Within PET-OMAD-S (machine-learned potential), a freestanding sheet of GaS is found to have a formation energy from the elements of -0.7 eV per atom.
Within rSCAN, ZrWAlC (space group P3m1) (ordering with P3m1 symmetry, 33% of pairs unlike) (remark: doubtful: it includes the strain energy of another functional's geometry) is found to have a formation energy from the elements of -0.4 eV per atom.